| Crystal | Space group | Case | measured | Theory | Remark | m$_e$* [mₑ] |
|---|---|---|---|---|---|---|
| BeP$_2$ | #14 | - | - | r²SCAN | doubtful | 0.45 |
| Cs$_2$CuAuCl$_2$Br$_4$ | #139 | -3% uniaxial strain along [100], other dimensions held | - | TASK | - | 0.32 |
| rh-In$_2$O$_3$ | - | +0.75% shear strain between [0001] and [1-100] | unstrained In2O3 (Ia-3): electron mass 0.3 m_e (crystalline) | GGA-PBEsol | doubtful: the differences between the cells may be largely numerical noise or rounding | 0.15 |
| Li$_3$UO$_4$ | #13 | - | - | HSE06 | doubtful | 6.28 |
| C10H6P4O4 | Fmmm | - | - | LDA | doubtful: the gap is so narrow that the bands may be inverted | 0.17 |
| CdCN2 | R-3m | -1.6% biaxial strain in the (0001) plane | - | HSE06 | - | 0.66 |
| Tl$_2$SnSeTe | #11 | - | - | mTASK | - | 0.22 |
| Ba$_2$PbS$_3$ | #164 | - | - | GGA-PBEsol | - | 0.34 |
| Cd3MgS2Te2 | Pmm2 | - | - | LMBJ | - | 0.22 |
| SiC2N4 | Pn-3m | +3% biaxial strain in the (001) plane | - | WC | - | 0.76 |
| LaNbO4 | I41/amd | - | - | r²SCAN | - | 1.11 |
| C$_6$H$_{10}$Cl$_4$N$_4$Pt | #2 | at 1 GPa | - | r2SCAN+rVV10 | - | 2.61 |
| rhombohedral BiFeO$_3$ | #161 | +1.8% shear strain between [1-100] and [11-20] | - | r2SCAN+rVV10 | - | 4.08 |
| MoPF$_6$ | #148 | - | - | MGGAC | - | 1.06 |
| Mg$_3$P$_2$O$_8$ | #64 | +2% biaxial strain in the (001) plane | - | r²SCAN | - | 0.44 |
| HgZnSeTe | Cc | - | - | r²SCAN | - | 0.04 |
| YAuSnS$_3$ | #63 | - | - | GGA-PBEsol | - | 0.34 |
| GaSiO$_3$ | #162 | - | - | HSE06 | - | 0.40 |
| HfO2 | Pbcn | -1.5% uniaxial strain along [001] | - | GLLB-SC | - | 1.08 |
| CS$_2$ | #136 | - | - | v2-sregTM | - | 1.63 |
| GeH2Cl2 | C2/m | - | - | r2SCAN+rVV10 | - | 0.53 |
| C$_6$H$_3$Cl$_3$ | #15 | -2.4% biaxial strain in the (001) plane | - | PBEsol+D3(BJ) | - | 4.96 |
| C$_{16}$H$_{22}$N$_2$O$_4$S | #1 | at 2 GPa | - | HLE17 | - | 1.30 |
| BiAgSeTe | #166 | - | - | BLYP | - | 0.14 |
| KBi$_2$NbO$_6$ | #146 | - | - | LDA | - | 1.35 |
| SnO | #29 | +3% uniaxial strain along [100], other dimensions held | - | r2SCAN+rVV10 | doubtful | 0.54 |
| C$_{10}$H$_6$Ga$_2$F$_4$N$_4$ | #12 | +3% uniaxial strain along [001] | - | r2SCAN+rVV10 | doubtful | 3.69 |
| InGa$_2$Al$_3$As$_6$ | #156 | -0.8% uniaxial strain along [11-20] | - | r²SCAN | - | 0.16 |
| HfMnRhGe | #216 | - | - | r²SCAN | - | 1.84 |
| KLuTe4 | P4/nbm | - | - | r²SCAN | doubtful: the gap is so narrow that the bands may be inverted | 0.49 |
| C$_{12}$H$_4$F$_4$Cl$_2$Se$_2$ | #2 | -1% uniaxial strain along [010] | - | rVV10 | doubtful | 5.75 |
| titanite-type CaGe$_2$O$_5$ | #15 | +1.8% shear strain between [100] and [010] | - | r²SCAN | - | 0.35 |